[HSE06] (100) tetragonal Ga₂AgRh₂ surface (P4/mbm, #127), 14.2 Å film: density of states within about 0.2 eV of the Fermi level = 0.301 states/eV per atom
[r2SCAN] X1-Lu₂SiO₅, W_Lu center (site 2 of 2), 1 in 8 (remark: doubtful: two programs disagree under PBEsol): largest spin moment on one atom = 1.687 μB
[HSE06] TaW6 (R-3), (10-10) surface, 10.3 Å film: work function = 4.6 eV
[MACE-MPA-0 (machine-learned potential)] Heusler SnCo₂Mn, Fe_Co center, 1 in 16: substitution energy = 0.5 eV
[PBEsol] (010) orthorhombic Ni₅Fe₄ surface (Immm, #71), 4.4 Å film: density of states within about 0.2 eV of the Fermi level = 1.354 states/eV per atom, spin polarisation near the Fermi level = -73.03 %, largest spin moment on one atom = 2.916 μB
[vdW-DF-C09] (100) triclinic Tl₄HgS₂ surface (P-1, #2), 11.6 Å film: ionization potential = 4.3 eV
[revTPSS] kesterite ZnCu₂GeS₄ (I-4, #82), Ga_Cu center (site 1 of 2), 1 in 8 (remark: doubtful): substitution energy = 1.2 eV
[MS0] Mg2AuAg (Fm-3m), Li substituting for Mg, 1 in 16 (remark: doubtful: it includes the strain energy of another functional's geometry): substitution energy = 0.2 eV